Simulation summary

ZnSnO2 in Pmmn, orthorhombic was studied in PBEsol+D3 (remark: doubtful: it includes the strain energy of another functional's geometry), where its enthalpy of formation equals -1.15 eV/atom. Within DFT-LDA, VAu4 in C2/m (+3% biaxial strain in the (100) plane) is found to have a magnetic moment of 0.00 Bohr magnetons per atom. Experiment gives unstrained VAu4 (I4/m) a saturation moment per atom of 0.2 μB (approximate, one of several experimental values). CsScH2P2O8 in P2_1/c, monoclinic (+4.5% axial strain in the [100] direction) was studied in r²SCAN+D3(BJ), where its calculated minimum direct band gap equals 5.469 eV. Co3Pd2 in R-3m (spins ferromagnetic) was studied in GGA-PBEsol, where its volume per atom equals 12.3 Å3/atom. Within r²SCAN, MoCu3RuNi3 in Cm, monoclinic is found to have a density of 9.762 g/cm3, an avg. NN distance rNN of 2.492 Å, an a-axis length of 8.997 Å, a lattice parameter b of 5.148 Å, a length of lattice vector c of 8.282 Å and a conventional-cell β of 90.53 deg. VO2 in Fmm2, orthorhombic (in the unit cell of TaO2) was studied in PBEsol+DMFT, where its highest long-lived on-site d-electron moment in the paramagnetic (PM) phase equals 0.585 Bohr magnetons, its max. d-shell μ_inst equals 1.626 Bohr magnetons and its quasiparticle mass renormalization equals 1.998. Within HSE, BaPt4O8 in R-3m, rhombohedral (remark: doubtful: it includes the strain energy of another functional's geometry) is found to have an enthalpy of formation of -0.67 eV/atom. Nb3Al2 in P4/mbm, tetragonal (P = 5 GPa) was studied in r²SCAN, where its calculated Eg equals 0.00 eV. LaLuAl2O6 in P4/mmm, tetragonal (P = 12 GPa) was studied in r²SCAN, where its volume per atom equals 9.8 Å3/atom. Rh2NiCuAl4 in Amm2, orthorhombic (P = 10 GPa) was studied in r²SCAN, where its density of states within about 0.2 eV of the Fermi energy equals 0.349 states/eV per atom. ZrPo in P6_3/mmc, hexagonal was studied in HSE, where its density of states within about 0.2 eV of the Fermi energy equals 0.279 states/eV per atom. C16H8F2N2S2 in P21/c was studied in rVV10 (remark: doubtful), where its directional harmonic mean hole mass ⟨1/mh*⟩⁻¹ equals 1.188 m0.